DFT results

bare Mo(110), reaction MoO2Br2 → MoO2Br* + Br* at a full inhibitor layer of bis(dimethylamino)dimethylsilane (bound by SiMe2(NMe2)2 → SiC6H17N2* + ½ H2; 2.0 per nm²), less one molecule per cell,, 1.54 nm² cell, gas at 10 Pa; transition-state theory on rev-vdW-DF2//r²SCAN+rVV10 (remark: not checked against measurements; an unconfirmed saddle; other bonds change too; with estimated vibrations); log10 of the reverse rate constant in s⁻¹ (400 °C) 8.3